TaMoFe4 (P-3m1, #164), (10-10) surface, 4.0 Å thick film
functional: PBEsol
work function Φ: 4.43 eV